When Sr-substituted polar orthorhombic HfO2 with Sr on 3.12% of cation sites and 1.56% of the O sites vacant to compensate it (clamped to the polar phase's (001) plane at -3% biaxial strain, in its own lowest orientation, one quasi-random Hf31SrO63 cell) is calculated with PBEsol (remark: not checked against measurements), the energy relative to the polar Pca21 film is -60.2 meV per formula unit. We ran harmonic transition-state theory on optB88-vdW//rev-vdW-DF2 on the surface reaction cyclo[CH(SiCl2)CHCHCHCH](ads) → Cp(ads) + SiCl2(ads) on Si-terminated hexagonal MoSi2(10-11) (remark: the same calculation in rev-vdW-DF2 missed its lab check on barriers) and found that its log10 of the forward rate constant in s⁻¹ (200 °C) is 2.4, its log10 of the forward rate constant in s⁻¹ (300 °C) is 4.4, its log10 of the forward rate constant in s⁻¹ (400 °C) is 5.8 and its log10 of the backward rate constant in s⁻¹ (300 °C, per site at unit coverages) is 6.4. When gaseous CrO2F (name: fluorodioxochromium) is calculated with binary-encounter-Bethe (BEB) theory on Hartree-Fock orbitals with an ωB97M-V threshold (remark: not checked against measurements; its ionization threshold is unsure; Hartree-Fock's electronic state may differ from DFT's), the electron-impact ionization rate coefficient (Maxwellian electrons, kT = 2 eV) is 2.1e-17 m³/s, the electron-impact ionization rate coefficient (Maxwellian electrons, kT = 3 eV) is 3e-16 m³/s, the electron-impact ionization rate coefficient (Maxwellian electrons, kT = 5 eV) is 3.2e-15 m³/s and the electron-impact ionization rate coefficient (Maxwellian electrons, kT = 10 eV) is 2.5e-14 m³/s. We ran rev-vdW-DF2 on CCHC(C)CHO(a) → CCHC(C)CO(a) + H(a) on the Ru(10-11) facet (remark: this method missed its lab check) and found that its activation barrier from the adsorbed reactant is 0.78 eV. We ran ωB97M-V//r²SCAN+rVV10 on the reaction Ca* + F* + Hhfac(g) → Ca(hfac)* + HF(g) at a top Ca atom (originally bonded to 7 F) on (111) facet of CaF2 (1.52 nm² cell) (remark: not checked against measurements) and found that its reaction energy of the ligand's uptake is 0.09 eV. We ran ωB97X-D3(BJ) on gaseous Au(CNMe) (name: (methyl isocyanide)gold) and found that its Au-C distance (center to ligand) is 2.054 Å. We ran PBEsol on the band of the O-H stretch of hydrogen-bonded OH bonded to Si (the lower in wavenumber of 2 such; one mode per cell) on amorphous SiO2 with a surface OH density of 4.1 nm⁻² (1.5 nm² cell) (remark: not checked against measurements; one small patch, and a learned potential made the glass; rough, from few k-points) and found that its infrared intensity (per cell, summed over both in-plane directions) is 2700 km/mol. When a surface Ru atom (bonded to H, 6 Al and 4 Ru; 0.1 Å above the adsorbate-free surface's top heavy atom; one of 2 alike) beside reacted BuSH (split into C4H9S (on Ru) and H (on Ru)) on clean (110) surface of RuAl (coverage 1.00 per nm²) is calculated with r²SCAN ΔSCF on r²SCAN+rVV10 geometries (remark: its lab check passed, but had no case like this; its calibration, in a metal, may not carry over; other products may be lower), the core-level Ru 3d5/2 binding energy (from the Fermi level, calibrated to one measured line) is 278.61 eV. When CH2CHI on Rh(111) is calculated with optB88-vdW//rev-vdW-DF2 (remark: the same calculation in rev-vdW-DF2 missed its lab check on binding energies; some starts fell apart, so it may be short-lived), the harmonic free energy of adsorption at 10 Pa (200 °C) is -0.70 eV, the harmonic free energy of adsorption at 10 Pa (300 °C) is -0.43 eV and the harmonic free energy of adsorption at 10 Pa (400 °C) is -0.17 eV. We ran harmonic transition-state theory on rev-vdW-DF2 on the surface reaction CH2CC_ads → CHCC_ads + H_ads on Al3Sc(111), Al/Sc termination (remark: this method missed its lab check on barriers) and found that its log10 of the forward rate constant in s⁻¹ (200 °C) is 8.6, its log10 of the forward rate constant in s⁻¹ (300 °C) is 9.3, its log10 of the forward rate constant in s⁻¹ (400 °C) is 9.8 and its log10 of the backward rate constant in s⁻¹ (300 °C, per site at unit coverages) is 5.7. When the initial uptake of tricarbonyl(trimethylenemethane)ruthenium after the inhibitor benzaldehyde (100 Pa; a full layer wherever it stays) on pristine Ru(0001) compared to a-SiO2 with a surface OH density of 4.1 per nm² (precursor at 10 Pa) is calculated with transition-state theory on rev-vdW-DF2//r²SCAN+rVV10 (no better than guessing on published processes) (remark: this method missed its lab check on sticking probabilities; first steps on ideal surfaces, not a film's selectivity; one patch of a glass that a learned potential made; the limits are for a further step that takes 1 s or no time; the reference surface relaxed to a lower form; the slab has a lower form; this approach missed its lab check on selectivity; uptake on Ru(0001) may be too high), the lower limit of log10 of the uptake rate on Ru(0001) over that on SiO2 (250 °C) is -8.6, the lower limit of log10 of the uptake rate on Ru(0001) over that on SiO2 (350 °C) is -7.1, the upper limit of log10 of the uptake rate on Ru(0001) over that on SiO2 (250 °C) is -6.2 and the upper limit of log10 of the uptake rate on Ru(0001) over that on SiO2 (350 °C) is -3.1. When zinc blende GaN with Sc on 4.17% of the cation sites (stress-free, one quasi-random Ga46Sc2N48 cell) is calculated with LDA, the lattice constant a is 4.471 Å. We ran ωB97M-V/SMD//B3LYP-D4 with 12 explicit outer waters on the aqueous complexation reaction [Ga(H2O)6]³⁺ + Br⁻ = [GaBr(H2O)5]²⁺ + H2O (remark: this method missed its lab check; the method's mean absolute error on like measurements is 1.8 log units) and found that its log10 of the binding constant at 25 °C is -2.6 and its standard Gibbs energy of reaction at 25 °C is 14.9 kJ/mol. When the first intermediate in the aqueous cleavage of the Si-O bond of Si(OSiH3)3-OSiH3 (a cluster model of SiO2) by HF2⁻ (3 further explicit waters, etchant at 1 mol/L, associative path; at this point: adduct) is calculated with B3LYP-D4/C-PCM, the Si-O distance (bond to the leaving group) is 1.764 Å, the Si-F distance (new bond) is 1.748 Å and the angle between the new bond and the bond to the leaving group is 179 degrees. We ran LAK on r²SCAN geometries on an O atom (bonded to 2 In and 1 Ga; 3.00 Å from the defect) at interstitial H (charge -1; as a hydroxyl; nearest metals Ga at 2.4 Å, In at 2.8 Å, In at 3.0 Å, In at 3.1 Å and In at 3.1 Å) in a-InGaZnO (In:Ga:Zn = 10:1:1) (remark: such values missed their lab check; a learned potential made the glass; metals trap two of the electrons, and in HSE06 such forms are almost never as stable as charge +1; includes a lasting rearrangement of the glass) and found that its quadrupole coupling C_Q of ¹⁷O is 3.44 MHz. When atomic Co adsorbed on Co/Si-terminated CoSi(100) precovered with 15.4 Si per nm² (1.17 nm² cell) is calculated with r²SCAN+rVV10//rev-vdW-DF2 (remark: the same calculation in rev-vdW-DF2 missed its lab check on clean surfaces; the surface itself rearranges; the layer rearranges into a higher form than its reference, and a lower one may exist; the slab's lower magnetic state isn't used), the formation energy (against Co(s)) is -1.08 eV.